compound & system & method & remark & highest hydrogen mode frequency, harmonic [cm^-1] & net atomic charge of H from Bader analysis [e] \\
\hline
O vacancy with one H inside, in amorphous GaZnO (cation ratio Ga:Zn = 5:1) & charge +1, with H bonded to Ga at 1.58 Å, Ga at 2.06 Å, and 2.42 Å from the nearest O & r²SCAN & a learned potential made the glass; this method's wavenumbers just missed their lab check & 1826 & -0.45 \\
single hydrogen atom at an oxygen vacancy site in amorphous In-Ga-Zn oxide, cation ratio In:Ga:Zn = 1:4:1 & charge +1, with H bonded to Ga at 1.71 Å, In at 1.87 Å, and 2.66 Å from the nearest O & r²SCAN & a learned potential made the glass; this method's wavenumbers just missed their lab check & 1669 & -0.47 \\
an O vacancy holding one H in amorphous InGaZnO4 of low density (5.53 g/cm³) & charge +1, with H bonded to Ga at 1.72 Å, Ga at 1.72 Å, In at 2.43 Å, and 2.64 Å from the nearest O & r²SCAN & a learned potential made the glass; this method's wavenumbers just missed their lab check & 1620 & -0.49 \\
hydrogen interstitial (H_i) in a-In-Ga-Zn-O with In:Ga:Zn = 3:2:1 & charge -1, with H bonded to In at 1.83 Å, In at 1.90 Å, and 2.40 Å from the nearest O & r²SCAN & a learned potential made the glass; this method's wavenumbers just missed their lab check & 1652 & -0.42 \\
single hydrogen atom at an oxygen vacancy site in amorphous In-Ga-Zn oxide, cation ratio In:Ga:Zn = 1:3:6 & charge -1, with H bonded to Ga at 1.78 Å, Zn at 1.88 Å, Zn at 1.95 Å, and 2.68 Å from the nearest O & r²SCAN & a learned potential made the glass; this method's wavenumbers just missed their lab check & 1209 & -0.50 \\
single hydrogen atom at an oxygen vacancy site in amorphous In-Ga-Zn oxide, cation ratio In:Ga:Zn = 3:1:1 & charge -1, with H bonded to Zn at 1.70 Å, In at 1.85 Å, and 2.36 Å from the nearest O & r²SCAN & a learned potential made the glass; this method's wavenumbers just missed their lab check & 1715 & -0.42 \\
interstitial H in amorphous In-Ga-O with an In/Ga atomic ratio of 3/1 & charge -1, with H bonded to In at 1.84 Å, In at 2.00 Å, and 2.33 Å from the nearest O & r²SCAN & a learned potential made the glass; this method's wavenumbers just missed their lab check & 1489 & -0.44 \\
single hydrogen atom at an oxygen vacancy site in amorphous In-Ga-Zn oxide, cation ratio In:Ga:Zn = 2:1:3 & charge -1, with H bonded to Zn at 1.65 Å, Zn at 1.68 Å, and 2.50 Å from the nearest O & r²SCAN & a learned potential made the glass; this method's wavenumbers just missed their lab check & 1462 & -0.45 \\
an O vacancy holding one H in amorphous In-Ga-Zn oxide (In:Ga:Zn = 1:1:2) & charge -1, with H bonded to Zn at 1.67 Å, Zn at 1.87 Å, Zn at 2.01 Å, and 2.46 Å from the nearest O & r²SCAN & a learned potential made the glass; this method's wavenumbers just missed their lab check & 1426 & -0.46 \\
O vacancy with one H inside, in amorphous InGaO (cation ratio In:Ga = 1:2) & charge -1, with H bonded to Ga at 1.61 Å, and 2.71 Å from the nearest O & r²SCAN & a learned potential made the glass; this method's wavenumbers just missed their lab check & 1680 & -0.47 \\
hydrogen interstitial in a-In$_2$O$_3$ & charge -1, with H bonded to In at 1.83 Å, In at 2.23 Å, and 2.67 Å from the nearest O & r²SCAN & a learned potential made the glass; this method's wavenumbers just missed their lab check & 1419 & -0.45 \\
O vacancy with one H inside, in amorphous InGaO (cation ratio In:Ga = 2:1) & charge +1, with H bonded to Ga at 1.72 Å, In at 2.01 Å, and 2.48 Å from the nearest O & r²SCAN & a learned potential made the glass; this method's wavenumbers just missed their lab check & 1409 & -0.47 \\
hydrogen interstitial (H_i) in a-In-Ga-Zn-O with In:Ga:Zn = 4:2:3 & charge -1, with H bonded to Zn at 1.60 Å, Ga at 1.77 Å, and 2.51 Å from the nearest O & r²SCAN & a learned potential made the glass; this method's wavenumbers just missed their lab check & 1732 & -0.43 \\
hydrogen interstitial (H_i) in a-In-Ga-Zn-O with In:Ga:Zn = 3:1:2 & charge -1, with H bonded to Zn at 1.78 Å, In at 1.81 Å, and 2.22 Å from the nearest O & r²SCAN & a learned potential made the glass; this method's wavenumbers just missed their lab check & 1628 & -0.44 \\
an O vacancy holding one H in amorphous In-Ga-Zn oxide (In:Ga:Zn = 2:3:1) & charge +1, with H bonded to In at 1.91 Å, In at 2.06 Å, and 2.55 Å from the nearest O & r²SCAN & a learned potential made the glass; this method's wavenumbers just missed their lab check & 1232 & -0.48 \\
an O vacancy holding one H in amorphous In-Ga-Zn oxide (In:Ga:Zn = 2:1:1) & charge -1, with H bonded to Zn at 1.66 Å, Zn at 1.77 Å, In at 2.31 Å, and 2.69 Å from the nearest O & r²SCAN & a learned potential made the glass; this method's wavenumbers just missed their lab check & 1433 & -0.46 \\